Relaxed structures from a DFT study of V on Al's site at the 1/2⟨110⟩ 60° dislocation in Al (Fm-3m)

They can include metastable forms and reference structures, such as a clean host or a free molecule. Learned potentials proposed many of the starting structures, and made any amorphous part.

The defect in the dipole's cell (Al629V), relaxed in PBEsol with the first 426 atoms held:
630
Lattice="43.3893 0 -0.7098 1.2841 27.7781 0.7352 0 0 8.5178" pbc="T T T"
Al 42.283 10.453 -0.291
Al 39.009 12.646 -0.262
Al 24.313 5.518 -0.17
Al 40.767 8.048 -0.192
Al 37.442 10.248 -0.186
Al 34.174 12.468 -0.155
Al 36.067 0.99 -0.058
Al 32.639 3.179 -0.118
Al 37.671 3.33 -0.068
Al 29.294 5.449 -0.14
Al 34.268 5.519 -0.109
Al 39.254 5.678 -0.104
Al 26.018 7.792 -0.125
Al 30.944 7.769 -0.119
Al 21.109 7.94 -0.125
Al 35.867 7.873 -0.133
Al 27.684 10.086 -0.096
Al 32.569 10.109 -0.125
Al 22.811 10.21 -0.08
Al 41.154 1.187 -0.003
Al 42.734 3.523 -0.03
Al 2.209 8.272 0.344
Al 3.698 10.674 0.251
Al 0.896 5.864 0.652
Al 2.873 1.386 0.794
Al 4.491 3.717 0.83
Al 39.265 24.295 0.781
Al 44.328 24.488 0.819
Al 40.845 26.63 0.753
Al 41.233 19.77 0.943
Al 42.745 22.14 0.854
Al 8.019 1.49 0.991
Al 42.991 15.171 1.014
Al 39.718 17.365 1.043
Al 13.153 1.408 1.09
Al 9.747 3.768 1.118
Al 6.125 5.994 1.135
Al 41.42 12.756 1.096
Al 38.171 14.949 1.142
Al 14.944 3.61 1.175
Al 21.814 5.596 1.242
Al 43.195 8.152 1.166
Al 39.868 10.345 1.187
Al 36.594 12.546 1.214
Al 35.153 3.246 1.332
Al 26.805 5.466 1.262
Al 31.78 5.468 1.298
Al 36.758 5.592 1.316
Al 16.768 5.804 1.251
Al 41.759 5.77 1.322
Al 11.492 6.012 1.274
Al 28.48 7.762 1.299
Al 33.406 7.808 1.298
Al 23.559 7.853 1.292
Al 18.676 8.045 1.302
Al 38.322 7.954 1.264
Al 13.914 8.303 1.338
Al 25.244 10.131 1.331
Al 30.127 10.079 1.312
Al 35.008 10.167 1.269
Al 38.609 1.086 1.392
Al 40.196 3.424 1.367
Al 9.278 8.399 1.398
Al 20.391 10.314 1.353
Al 15.6 10.571 1.396
Al 17.28 12.84 1.433
Al 10.841 10.766 1.463
Al 12.485 13.056 1.479
Al 14.131 15.335 1.505
Al 9.285 15.421 1.545
Al 15.8 17.611 1.541
Al 2.543 26.828 1.519
Al 4.59 8.361 1.597
Al 6.091 10.733 1.584
Al 7.673 13.087 1.55
Al 4.438 15.35 1.617
Al 1.169 17.57 1.647
Al 6.042 17.709 1.586
Al 10.927 17.733 1.557
Al 2.744 19.945 1.594
Al 12.593 20.028 1.586
Al 7.667 20.05 1.58
Al 4.342 22.299 1.57
Al 14.298 22.302 1.631
Al 9.317 22.37 1.6
Al 5.97 24.639 1.578
Al 7.621 26.969 1.622
Al 2.851 12.971 1.67
Al 16.026 24.549 1.694
Al 10.992 24.67 1.651
Al 12.698 26.944 1.728
Al 1.298 10.569 1.763
Al 1.9 3.621 2.147
Al 38.295 26.529 2.14
Al 0.314 1.288 2.159
Al 3.465 5.945 2.217
Al 41.802 24.394 2.223
Al 43.389 26.731 2.198
Al 5.437 1.463 2.298
Al 43.678 19.864 2.326
Al 40.24 22.048 2.268
Al 7.12 3.751 2.441
Al 43.83 12.869 2.449
Al 42.132 17.473 2.403
Al 38.805 19.665 2.425
Al 15.714 1.298 2.523
Al 10.59 1.477 2.476
Al 42.283 10.453 2.548
Al 40.58 15.061 2.495
Al 17.508 3.488 2.596
Al 12.357 3.721 2.583
Al 40.767 8.048 2.648
Al 39.009 12.646 2.577
Al 32.639 3.179 2.722
Al 29.294 5.449 2.7
Al 24.312 5.518 2.669
Al 34.268 5.519 2.73
Al 19.304 5.694 2.663
Al 39.254 5.678 2.736
Al 14.176 5.92 2.684
Al 8.78 6.023 2.666
Al 26.018 7.792 2.714
Al 30.943 7.769 2.72
Al 21.109 7.94 2.714
Al 35.867 7.873 2.706
Al 16.274 8.166 2.736
Al 27.684 10.086 2.743
Al 32.569 10.109 2.714
Al 37.442 10.248 2.653
Al 34.174 12.468 2.684
Al 36.067 0.99 2.781
Al 41.154 1.187 2.837
Al 37.671 3.33 2.771
Al 42.734 3.523 2.809
Al 11.592 8.408 2.785
Al 22.811 10.21 2.76
Al 17.988 10.436 2.791
Al 13.221 10.698 2.846
Al 19.672 12.708 2.832
Al 6.946 8.365 2.88
Al 8.466 10.761 2.934
Al 14.886 12.964 2.875
Al 10.078 13.096 2.929
Al 16.541 15.235 2.907
Al 11.711 15.399 2.942
Al 5.264 13.044 3.023
Al 6.861 15.402 2.995
Al 3.602 17.651 3.031
Al 8.484 17.739 2.988
Al 13.367 17.689 2.969
Al 5.204 20.01 3.003
Al 15.051 19.967 3.008
Al 10.131 20.057 3.002
Al 1.852 22.226 2.984
Al 6.83 22.35 3.002
Al 11.806 22.353 3.037
Al 3.457 24.572 2.968
Al 8.481 24.676 3.034
Al 5.082 26.911 2.983
Al 3.698 10.674 3.091
Al 2.017 15.271 3.087
Al 13.506 24.626 3.097
Al 10.161 26.978 3.105
Al 2.209 8.272 3.184
Al 15.237 26.868 3.173
Al 0.896 5.864 3.491
Al 2.873 1.386 3.633
Al 39.265 24.295 3.62
Al 40.845 26.63 3.592
Al 4.491 3.717 3.669
Al 42.745 22.14 3.694
Al 44.328 24.488 3.658
Al 8.019 1.49 3.83
Al 41.233 19.77 3.782
Al 13.153 1.408 3.929
Al 41.42 12.756 3.935
Al 42.991 15.171 3.853
Al 39.718 17.365 3.882
Al 14.944 3.61 4.014
Al 9.747 3.768 3.958
Al 6.125 5.994 3.974
Al 43.195 8.152 4.005
Al 39.868 10.345 4.027
Al 38.171 14.949 3.981
Al 26.805 5.466 4.102
Al 31.78 5.468 4.137
Al 21.814 5.596 4.082
Al 16.768 5.804 4.09
Al 11.492 6.012 4.114
Al 28.48 7.762 4.138
Al 33.406 7.808 4.137
Al 23.559 7.853 4.131
Al 18.676 8.045 4.142
Al 38.322 7.954 4.104
Al 35.008 10.167 4.108
Al 36.594 12.546 4.053
Al 38.609 1.086 4.231
Al 35.153 3.246 4.171
Al 40.196 3.424 4.206
Al 36.758 5.592 4.155
Al 41.759 5.77 4.161
Al 13.914 8.303 4.177
Al 9.278 8.399 4.238
Al 25.244 10.131 4.17
Al 30.127 10.079 4.152
Al 20.391 10.314 4.192
Al 15.6 10.571 4.235
Al 10.841 10.766 4.302
Al 17.28 12.84 4.272
Al 12.485 13.056 4.318
Al 14.131 15.335 4.344
Al 4.59 8.361 4.436
Al 6.091 10.733 4.423
Al 7.673 13.087 4.389
Al 9.285 15.421 4.384
Al 15.8 17.611 4.38
Al 6.042 17.709 4.425
Al 10.927 17.733 4.397
Al 2.744 19.945 4.433
Al 12.593 20.028 4.425
Al 7.667 20.05 4.419
Al 4.342 22.299 4.409
Al 9.317 22.37 4.44
Al 5.97 24.639 4.417
Al 2.543 26.828 4.358
Al 2.851 12.971 4.509
Al 4.438 15.35 4.456
Al 1.169 17.57 4.487
Al 14.298 22.302 4.47
Al 16.026 24.549 4.533
Al 10.992 24.67 4.49
Al 7.621 26.969 4.461
Al 1.298 10.569 4.602
Al 12.698 26.944 4.567
Al 0.314 1.288 4.998
Al 1.9 3.621 4.986
Al 38.295 26.529 4.98
Al 43.389 26.731 5.037
Al 5.437 1.463 5.137
Al 3.465 5.945 5.056
Al 40.24 22.048 5.107
Al 41.802 24.394 5.062
Al 42.132 17.473 5.243
Al 43.678 19.864 5.165
Al 10.59 1.477 5.316
Al 7.12 3.751 5.281
Al 43.83 12.869 5.289
Al 40.58 15.061 5.334
Al 38.805 19.665 5.265
Al 15.714 1.298 5.362
Al 17.508 3.488 5.436
Al 12.357 3.721 5.422
Al 42.283 10.453 5.387
Al 39.009 12.646 5.417
Al 29.294 5.449 5.539
Al 24.312 5.518 5.508
Al 19.304 5.694 5.502
Al 14.176 5.92 5.523
Al 8.78 6.023 5.506
Al 35.867 7.873 5.545
Al 40.767 8.048 5.487
Al 37.442 10.248 5.493
Al 34.174 12.468 5.523
Al 36.067 0.99 5.62
Al 32.639 3.179 5.561
Al 37.671 3.33 5.61
Al 42.734 3.523 5.648
Al 34.268 5.519 5.57
Al 39.254 5.678 5.575
Al 26.018 7.792 5.553
Al 30.944 7.769 5.56
Al 21.109 7.94 5.553
Al 16.274 8.166 5.576
Al 11.592 8.408 5.624
Al 27.684 10.086 5.582
Al 32.569 10.109 5.554
Al 22.811 10.21 5.599
Al 17.988 10.436 5.63
Al 41.154 1.187 5.676
Al 6.946 8.365 5.72
Al 13.221 10.698 5.685
Al 19.672 12.708 5.671
Al 14.886 12.964 5.714
Al 16.541 15.235 5.746
Al 8.466 10.761 5.773
Al 10.078 13.096 5.768
Al 6.861 15.402 5.835
Al 11.711 15.399 5.781
Al 8.484 17.739 5.827
Al 13.367 17.689 5.809
Al 5.204 20.01 5.842
Al 15.051 19.967 5.847
Al 10.131 20.057 5.841
Al 1.852 22.226 5.823
Al 6.83 22.35 5.841
Al 3.457 24.572 5.807
Al 5.082 26.911 5.823
Al 3.698 10.674 5.93
Al 5.264 13.044 5.863
Al 2.017 15.271 5.926
Al 3.602 17.651 5.871
Al 11.806 22.353 5.877
Al 13.506 24.626 5.936
Al 8.481 24.676 5.873
Al 10.161 26.978 5.945
Al 2.209 8.272 6.023
Al 15.237 26.868 6.012
Al 0.896 5.864 6.33
Al 40.845 26.63 6.432
Al 2.873 1.386 6.472
Al 4.491 3.717 6.508
Al 42.745 22.14 6.533
Al 39.265 24.295 6.459
Al 44.328 24.488 6.497
Al 41.233 19.77 6.622
Al 8.019 1.49 6.669
Al 42.991 15.171 6.692
Al 39.718 17.365 6.722
Al 13.153 1.408 6.769
Al 9.747 3.768 6.797
Al 6.125 5.994 6.814
Al 43.195 8.152 6.845
Al 41.42 12.756 6.775
Al 38.171 14.949 6.82
Al 14.944 3.61 6.853
Al 26.805 5.466 6.941
Al 21.814 5.596 6.921
Al 16.768 5.804 6.929
Al 38.322 7.954 6.943
Al 35.008 10.167 6.948
Al 39.868 10.345 6.866
Al 36.594 12.546 6.893
Al 35.153 3.246 7.01
Al 40.196 3.424 7.046
Al 31.78 5.468 6.976
Al 36.758 5.592 6.995
Al 41.759 5.77 7
Al 11.493 6.012 6.953
Al 28.48 7.762 6.977
Al 33.406 7.808 6.976
Al 23.559 7.853 6.971
Al 18.676 8.045 6.981
Al 13.914 8.303 7.016
Al 25.244 10.131 7.01
Al 30.127 10.079 6.991
Al 20.391 10.314 7.032
Al 38.609 1.086 7.071
Al 9.278 8.399 7.077
Al 15.6 10.571 7.074
Al 10.841 10.766 7.142
Al 17.28 12.84 7.112
Al 7.673 13.087 7.228
Al 12.485 13.056 7.157
Al 14.131 15.335 7.183
Al 9.285 15.421 7.223
Al 15.8 17.611 7.219
Al 10.927 17.733 7.236
Al 4.342 22.299 7.248
Al 2.543 26.828 7.197
Al 4.59 8.361 7.275
Al 6.091 10.733 7.262
Al 2.851 12.971 7.348
Al 4.438 15.35 7.295
Al 1.169 17.57 7.326
Al 6.042 17.709 7.265
Al 2.744 19.945 7.273
Al 12.593 20.028 7.264
Al 7.667 20.05 7.258
Al 14.298 22.302 7.31
Al 9.317 22.37 7.279
Al 5.97 24.639 7.256
Al 10.992 24.67 7.33
Al 7.621 26.969 7.301
Al 1.298 10.569 7.442
Al 16.026 24.549 7.372
Al 12.698 26.944 7.406
Al 0.314 1.288 7.838
Al 1.9 3.621 7.826
Al 38.295 26.529 7.819
Al 3.465 5.945 7.895
Al 40.24 22.048 7.947
Al 41.802 24.394 7.901
Al 43.389 26.731 7.876
Al 5.437 1.463 7.977
Al 43.678 19.864 8.005
Al 7.12 3.751 8.12
Al 43.83 12.869 8.128
Al 42.132 17.473 8.082
Al 38.805 19.665 8.104
Al 15.714 1.298 8.202
Al 10.59 1.477 8.155
Al 40.58 15.061 8.174
Al 17.508 3.488 8.275
Al 12.357 3.721 8.262
Al 19.304 5.694 8.341
Al 8.78 6.023 8.345
Al 14.176 5.92 8.362
Al 16.274 8.166 8.415
Al 11.592 8.408 8.464
Al 17.988 10.436 8.47
Al 13.221 10.698 8.524
Al 19.672 12.708 8.511
Al 6.946 8.365 8.559
Al 8.466 10.761 8.613
Al 14.886 12.964 8.553
Al 10.078 13.096 8.607
Al 16.541 15.235 8.586
Al 11.711 15.399 8.621
Al 13.367 17.689 8.648
Al 3.457 24.572 8.647
Al 5.264 13.044 8.702
Al 6.861 15.402 8.674
Al 3.602 17.651 8.71
Al 8.484 17.739 8.667
Al 5.204 20.01 8.681
Al 15.051 19.967 8.687
Al 10.131 20.057 8.68
Al 1.852 22.226 8.663
Al 6.83 22.35 8.681
Al 11.806 22.353 8.716
Al 8.481 24.676 8.713
Al 5.082 26.911 8.662
Al 2.017 15.271 8.766
Al 13.506 24.626 8.776
Al 10.161 26.978 8.784
Al 15.237 26.868 8.852
Al 25.898 0.863 -0.292
Al 30.972 0.822 -0.183
Al 27.613 3.145 -0.203
Al 22.582 3.276 -0.241
Al 29.325 12.397 -0.08
Al 30.949 14.72 -0.077
Al 24.486 12.494 -0.042
Al 26.136 14.805 -0.011
Al 29.371 19.378 0.07
Al 24.806 19.619 0.143
V 26.877 21.803 0.191
Al 32.323 21.806 0.235
Al 28.668 23.986 0.281
Al 23.601 24.247 0.282
Al 30.543 26.29 0.416
Al 25.42 26.41 0.351
Al 34.04 24.056 0.621
Al 35.715 26.416 0.659
Al 37.705 21.954 0.796
Al 23.364 0.96 1.11
Al 18.268 1.181 1.107
Al 36.411 19.537 1.133
Al 28.433 0.833 1.159
Al 25.101 3.197 1.19
Al 20.05 3.376 1.175
Al 34.923 17.139 1.222
Al 33.507 0.888 1.305
Al 30.125 3.134 1.255
Al 31.752 12.414 1.307
Al 33.354 14.774 1.286
Al 26.899 12.429 1.36
Al 22.077 12.599 1.394
Al 28.535 14.736 1.379
Al 23.745 14.883 1.432
Al 30.174 17.034 1.38
Al 31.675 19.47 1.449
Al 18.949 15.119 1.471
Al 25.422 17.205 1.468
Al 20.637 17.401 1.517
Al 27.088 19.512 1.542
Al 22.401 19.686 1.565
Al 17.508 19.876 1.585
Al 29.454 21.741 1.586
Al 24.456 21.926 1.603
Al 19.303 22.122 1.635
Al 26.207 24.077 1.648
Al 21.079 24.344 1.705
Al 31.303 23.971 1.754
Al 27.981 26.331 1.781
Al 22.866 26.54 1.775
Al 17.78 26.762 1.767
Al 33.124 26.303 1.969
Al 35.139 21.868 2.059
Al 36.7 24.197 2.142
Al 25.899 0.886 2.544
Al 20.82 1.064 2.528
Al 37.319 17.244 2.543
Al 27.616 3.149 2.634
Al 22.582 3.275 2.599
Al 35.765 14.843 2.635
Al 30.982 0.832 2.653
Al 32.539 17.086 2.732
Al 34.04 19.453 2.724
Al 29.323 12.4 2.758
Al 24.483 12.494 2.798
Al 30.945 14.724 2.76
Al 26.136 14.786 2.824
Al 27.788 17.08 2.843
Al 21.343 14.992 2.871
Al 23.03 17.268 2.917
Al 29.39 19.37 2.94
Al 18.226 17.506 2.951
Al 24.726 19.527 2.993
Al 19.949 19.775 2.995
Al 26.987 21.842 2.972
Al 21.824 22.026 3.049
Al 32.456 21.823 3.074
Al 16.797 22.222 3.058
Al 28.808 24.073 3.15
Al 23.662 24.211 3.107
Al 18.552 24.445 3.123
Al 25.434 26.421 3.19
Al 20.328 26.648 3.189
Al 30.565 26.316 3.251
Al 34.106 24.086 3.455
Al 35.723 26.426 3.498
Al 37.706 21.957 3.641
Al 18.269 1.18 3.946
Al 28.443 0.841 4.002
Al 23.366 0.955 3.953
Al 25.103 3.196 4.03
Al 20.048 3.377 4.014
Al 36.41 19.545 3.973
Al 33.517 0.897 4.149
Al 30.129 3.137 4.096
Al 31.751 12.411 4.146
Al 33.352 14.774 4.125
Al 34.927 17.138 4.063
Al 26.898 12.431 4.202
Al 22.075 12.593 4.233
Al 28.536 14.734 4.219
Al 30.167 17.039 4.218
Al 23.74 14.878 4.273
Al 18.946 15.115 4.31
Al 25.415 17.147 4.315
Al 31.7 19.481 4.281
Al 20.641 17.396 4.359
Al 27.058 19.486 4.386
Al 22.354 19.666 4.413
Al 17.515 19.88 4.427
Al 29.671 21.784 4.445
Al 24.399 21.906 4.456
Al 19.309 22.124 4.477
Al 26.241 24.114 4.516
Al 21.096 24.34 4.539
Al 31.433 24.032 4.599
Al 28.001 26.372 4.621
Al 22.888 26.527 4.609
Al 17.779 26.762 4.605
Al 33.139 26.325 4.81
Al 35.12 21.873 4.902
Al 36.689 24.195 4.986
Al 25.899 0.878 5.39
Al 20.822 1.065 5.361
Al 22.582 3.275 5.439
Al 37.319 17.246 5.385
Al 30.983 0.834 5.499
Al 27.616 3.148 5.477
Al 35.764 14.845 5.475
Al 29.323 12.4 5.6
Al 24.482 12.492 5.638
Al 30.945 14.722 5.601
Al 32.537 17.088 5.568
Al 34.043 19.452 5.572
Al 26.136 14.777 5.673
Al 21.342 14.993 5.715
Al 27.789 17.071 5.687
Al 29.387 19.377 5.748
Al 23.03 17.266 5.765
Al 18.226 17.507 5.79
Al 24.722 19.528 5.804
Al 19.951 19.777 5.847
Al 32.426 21.815 5.933
Al 26.972 21.869 5.922
Al 21.824 22.025 5.894
Al 16.797 22.221 5.898
Al 28.816 24.081 5.942
Al 23.654 24.215 5.958
Al 18.554 24.444 5.957
Al 25.439 26.412 6.037
Al 20.325 26.65 6.025
Al 30.572 26.321 6.096
Al 34.074 24.085 6.3
Al 35.719 26.424 6.34
Al 37.697 21.958 6.478
Al 28.437 0.83 6.845
Al 23.368 0.953 6.789
Al 18.267 1.182 6.783
Al 36.411 19.544 6.817
Al 30.128 3.135 6.935
Al 25.102 3.193 6.872
Al 20.052 3.375 6.853
Al 34.925 17.14 6.905
Al 33.509 0.889 6.988
Al 26.899 12.424 7.042
Al 31.752 12.413 6.986
Al 33.354 14.774 6.964
Al 22.078 12.598 7.074
Al 28.537 14.728 7.063
Al 23.744 14.878 7.114
Al 30.172 17.033 7.051
Al 31.681 19.47 7.113
Al 18.949 15.12 7.151
Al 25.424 17.196 7.16
Al 20.639 17.401 7.199
Al 27.079 19.521 7.22
Al 22.401 19.687 7.263
Al 17.508 19.877 7.268
Al 29.441 21.764 7.289
Al 24.456 21.94 7.309
Al 19.303 22.122 7.32
Al 31.297 23.983 7.439
Al 26.215 24.082 7.397
Al 21.077 24.345 7.379
Al 22.863 26.543 7.445
Al 17.779 26.762 7.444
Al 27.991 26.329 7.459
Al 35.098 21.873 7.738
Al 33.121 26.306 7.655
Al 36.686 24.193 7.826
Al 20.817 1.067 8.203
Al 37.319 17.244 8.222
Al 35.764 14.843 8.313
Al 32.531 17.093 8.407
Al 34.026 19.465 8.411
Al 27.795 17.096 8.527
Al 21.346 15 8.553
Al 23.035 17.28 8.598
Al 18.225 17.511 8.629
Al 19.97 19.785 8.68
Al 21.866 22.037 8.73
Al 16.792 22.223 8.738
Al 18.553 24.446 8.8
Al 20.315 26.657 8.867
